{"compound": "MnBaSe2", "space_group": "P2_1/c", "method": "r2SCAN+rVV10", "net magnetization [Bohr magnetons per atom]": 0.00}